{"compound": "CSi3", "space_group": "R3m", "system": "(11-20) surface, 3.4 Å film", "method": "DFT (PBE)", "conduction band minimum below the vacuum level [eV]": 4.23}
{"compound": "LaYO3", "space_group": "P3m1", "system": "(11-20) surface, 3.8 Å film", "method": "DFT-LDA", "conduction band minimum below the vacuum level [eV]": 1.76}
{"compound": "SnGe", "space_group": "R-3m", "system": "(11-20) surface, 4.3 Å film, hydrogen-capped", "method": "DFT (PBE)", "conduction band minimum below the vacuum level [eV]": 3.16}
{"compound": "LaCuGe", "space_group": "P63/mmc, hexagonal", "system": "(11-20) surface, slab thickness = 4.3 Å", "method": "DFT (PBE)", "conduction band minimum below the vacuum level [eV]": 3.15}
{"compound": "MgZnSSe", "space_group": "P3m1, trigonal", "system": "(11-20) surface, slab thickness = 10.1 Å", "method": "HSE06@PBE", "conduction band minimum below the vacuum level [eV]": 3.35}
{"compound": "ilmenite-type magnesium metasilicate", "system": "(0001) surface, slab thickness = 9.1 Å", "method": "DFT (PBEsol)", "conduction band minimum below the vacuum level [eV]": 1.12}
{"compound": "Li2NbBiO6", "space_group": "R-3", "system": "(11-20) surface, 5.2 Å film", "method": "DFT (PBEsol)", "conduction band minimum below the vacuum level [eV]": 5.57}
{"compound": "Sn2AsBr", "space_group": "Pmn21, orthorhombic", "system": "two-dimensional crystal, 1 ML", "method": "HSE06@PBE", "conduction band minimum below the vacuum level [eV]": 4.42}